Computed values

| formula | symmetry | functional | result |
|---|---|---|---|
| Hg$_{2}$I$_{6}$In$_{2}$Pa | C2/m, no. 12 | r2SCAN+rVV10 shifted to the HSE06 gap | refractive index at 589 nm (at 48° from a) 2.24; refractive index at 589 nm (at 19° from c) 2.29; refractive index at 589 nm (along b) 2.39 |
| C$_{6}$ScTa$_{5}$ | C2/m, no. 12 | DFT (r2SCAN) | wavelength (dip in reflectance) 470 nm; reflectance (dip in reflectance) 26 % |
| Pt$_{3}$Ru$_{2}$V$_{3}$ | Immm, no. 71 | DFT (r2SCAN) | elastic constant (C11) 352 GPa; elastic constant (C12) 195 GPa; elastic constant (C13) 182 GPa; elastic constant (C22) 316 GPa; elastic constant (C23) 183 GPa; elastic constant (C33) 322 GPa |
| BaCaS2 | P63/mmc | r2SCAN+rVV10 | mean Bader basin volume (Ba) 27.0 Å³; mean Bader basin volume (Ca) 13.8 Å³; mean Bader basin volume (S) 33.9 Å³ |